Calculated properties

Q: What does HSE06, as a correction to r2SCAN+rVV10 give for a (011) slab of nickel(II) oxalate (NiC<sub>2</sub>O<sub>4</sub>) in P2<sub>1</sub>/c (remark: about 0.3 eV less on a face of like energy)?
A: The HSE06 ionization potential is 9.02 eV and the E<sub>vac</sub> − E<sub>CBM</sub> (HSE06, most stable face) is 4.10 eV.

Q: What does HSE06, as a correction to r2SCAN give for the (010) Sn<sub>2</sub>Nb<sub>2</sub>O<sub>7</sub> surface in Cmc2<sub>1</sub> (atoms: as cut)?
A: The HSE06 ionization potential is 5.24 eV and the EA (HSE06) is 2.84 eV.

Task: estimate the HSE06, as a correction to r2SCAN+rVV10 result for the (100) GaSiO<sub>3</sub> surface in C2/c.
Answer: HSE06 ionization potential 6.01 eV and E<sub>vac</sub> − E<sub>CBM</sub> (HSE06, most stable face) 1.78 eV

Q: What does HSE06, as a correction to r2SCAN+rVV10 give for the (010) MgIn<sub>2</sub>GeN<sub>4</sub> surface in Pc?
A: The HSE06 ionization potential is 5.74 eV and the E<sub>vac</sub> − E<sub>CBM</sub> (HSE06, most stable face) is 3.43 eV.

Task: estimate the HSE06, as a correction to r2SCAN+rVV10 result for the (110) ordered Cd<sub>0.75</sub>Zn<sub>0.25</sub>Te surface in I-42m.
Answer: HSE06 ionization potential 5.69 eV and EA (HSE06) 3.86 eV

Q: What does HSE06, as a correction to r2SCAN+rVV10 give for the (100) Cu<sub>2</sub>CdSiTe<sub>2</sub>S<sub>2</sub> surface in C2?
A: The HSE06 ionization potential is 5.07 eV and the E<sub>vac</sub> − E<sub>CBM</sub> (HSE06, most stable face) is 3.41 eV.

Task: estimate the HSE06, as a correction to r2SCAN+rVV10 result for the (010) monoclinic fergusonite-type holmium niobate surface (remark: 4f levels left out).
Answer: HSE06 ionization potential 8.51 eV and EA (HSE06) 3.29 eV

Q: What does HSE06, as a correction to r2SCAN+rVV10 give for the (100) defect chalcopyrite zinc aluminum telluride surface (atoms: as cut)?
A: The HSE06 ionization potential is 6.37 eV and the EA (HSE06) is 4.08 eV.

Q: What does HSE06, as a correction to r2SCAN+rVV10 give for the (110) surface of Cu3NbTe2Se2 in Cmm2?
A: The HSE06 ionization potential is 4.71 eV and the E<sub>vac</sub> − E<sub>CBM</sub> (HSE06, most stable face) is 3.16 eV.

Task: estimate the HSE06, as a correction to r2SCAN+rVV10 result for a (100) slab of barium metaniobate (BaNb<sub>2</sub>O<sub>6</sub>) in Pmma (remark: from the mean of two faces 1.3 eV apart; about 0.9 eV more on a face of like energy; the crystal distorts in a learned potential).
Answer: HSE06 ionization potential 6.69 eV and E<sub>vac</sub> − E<sub>CBM</sub> (HSE06, most stable face) 3.40 eV

Q: What does HSE06, as a correction to r2SCAN+rVV10 give for the (001) Ag<sub>2</sub>CdSiSe<sub>3</sub>S surface in Cm?
A: The HSE06 ionization potential is 5.40 eV and the E<sub>vac</sub> − E<sub>CBM</sub> (HSE06, most stable face) is 3.80 eV.

Task: estimate the HSE06, as a correction to r2SCAN+rVV10 result for the (110) Al<sub>2</sub>GeSe surface in I-42d.
Answer: HSE06 ionization potential 5.43 eV and E<sub>vac</sub> − E<sub>CBM</sub> (HSE06, most stable face) 3.69 eV

Q: What does HSE06, as a correction to r2SCAN+rVV10 give for the (100) surface of gamma-CuI in F-43m (remark: about 0.4 eV less on a face of like energy)?
A: The HSE06 ionization potential is 5.97 eV and the E<sub>vac</sub> − E<sub>CBM</sub> (HSE06, most stable face) is 3.25 eV.
Measurements on CuI (F-43m) find an ionisation energy of 5.2 eV and an electron affinity of 3 eV.

Q: What does HSE06, as a correction to r2SCAN+rVV10 give for a (411) slab of cadmium diarsenide (CdAs<sub>2</sub>) in I4<sub>1</sub>22 (against: water) (remark: from the mean of two unlike faces)?
A: The HSE06 ionization potential is 5.26 eV and the EA (HSE06) is 4.33 eV.

Q: What does HSE06, as a correction to r2SCAN+rVV10 give for the (010) surface of CuCdAlTe3 in Cm?
A: The HSE06 ionization potential is 5.13 eV and the E<sub>vac</sub> − E<sub>CBM</sub> (HSE06, most stable face) is 3.49 eV.

Q: What does HSE06, as a correction to r2SCAN+U+rVV10 give for the (110) inverse spinel NFO surface in Imma?
A: The HSE06 ionization potential is 6.32 eV and the E<sub>vac</sub> − E<sub>CBM</sub> (HSE06, most stable face) is 3.74 eV.

Task: estimate the HSE06, as a correction to r2SCAN+rVV10 result for the (0001) Rb<sub>2</sub>Cd<sub>3</sub>SnP<sub>4</sub> surface in P-3m1.
Answer: HSE06 ionization potential 1.66 eV and EA (HSE06) 0.68 eV

Q: What does HSE06, as a correction to r2SCAN+U+rVV10 give for the (100) surface of MnSn2O6 in Pbcn (remark: from the mean of two faces 0.4 eV apart)?
A: The HSE06 ionization potential is 9.44 eV and the EA (HSE06) is 6.15 eV.

Task: estimate the HSE06, as a correction to r2SCAN+rVV10 result for the (0001) In<sub>6</sub>IrO<sub>12</sub> surface in R-3.
Answer: HSE06 ionization potential 7.49 eV and E<sub>vac</sub> − E<sub>CBM</sub> (HSE06, most stable face) 5.61 eV

Task: estimate the HSE06, as a correction to r2SCAN+rVV10 result for a (101) slab of lithium hexafluoroplatinate(IV) (Li<sub>2</sub>PtF<sub>6</sub>) in P4<sub>2</sub>/mnm (remark: about 1.2 eV more on a face of like energy).
Answer: HSE06 ionization potential 8.99 eV and EA (HSE06) 4.17 eV

Task: estimate the HSE06, as a correction to r2SCAN+rVV10 result for the (100) surface of Bi3SbO7 in P-1 (against: water) (remark: from the mean of two faces 1.4 eV apart).
Answer: HSE06 ionization potential 6.00 eV and EA (HSE06) 2.42 eV

Q: What does HSE06, as a correction to r2SCAN give for the (100) stannite Cu<sub>2</sub>BeSnS<sub>4</sub> surface?
A: The HSE06 ionization potential is 5.53 eV and the EA (HSE06) is 4.24 eV.

Q: What does HSE06, as a correction to r2SCAN give for the (1-10) surface of Hf3SnO8 in P1 (against: InP) (remark: from the mean of two faces 0.4 eV apart; a learned potential puts a cut that couldn't be used 0.28 J/m² lower)?
A: The HSE06 ionization potential is 7.15 eV and the EA (HSE06) is 1.81 eV.

Q: What does HSE06, as a correction to r2SCAN+rVV10 give for a (10-1) slab of Bi<sub>2</sub>O<sub>2</sub>(SO<sub>4</sub>) in C2/c (remark: about 0.9 eV more on a face of like energy)?
A: The HSE06 ionization potential is 6.49 eV and the EA (HSE06) is 2.45 eV.